Computed values

## Cu<sub>5</sub>NiPt<sub>2</sub> (Pbam, No. 55), neutral Ni monovacancy (V<sub>Ni</sub>), 32-atom host supercell
DFT (r2SCAN) results
mean radial displacement of the defect's first coordination shell (positive outward): -0.016 Å
maximum displacement of a host atom from its unrelaxed position: 0.077 Å